DFT results

clean Ru(0001), reaction Hf(NMe2)4 → C8H23HfN4* + H* (by C-H scission; Hf(NMe2)4 = tetrakis(dimethylamido)hafnium) at a full inhibitor layer of methanesulfonic acid (bound by MeSO3H → CH3SO3* + ½ H2; 5.7 per nm²), lateral cell area 1.57 nm², under 10 Pa of gas by transition-state theory on rev-vdW-DF2//r2SCAN+rVV10 (remark: not checked against measurements; a product has no bond to the surface, and might desorb; an inhibitor lifts off the surface, over an unknown barrier; includes a rearrangement of the surface; the inhibitors move aside, over an unknown barrier; with estimated vibrations) => base-10 logarithm of the reverse rate coefficient in s⁻¹ at 250 °C -4.4